Calculated properties

When the band of the antisymmetric deformation of CH3 bonded to N (12 modes per cell) at the reacting site after the step Ge-O-H* + Hf(NMe2)4 → Ge-O-Hf(NMe2)3* + HNMe2 (earlier: GeCl4 binds at O-H and loses Cl as HCl, then H2O replaces the grafted group's Cl with OH, releasing HCl (three times)) on α-cristobalite SiO2(101) with 4.9 single silanols per nm² (1.6 nm² cell) is calculated with PBEsol (remark: not checked against measurements; the product may have lower forms; rough, from few k-points), the infrared intensity (per cell, summed over both in-plane directions) is 67 km/mol.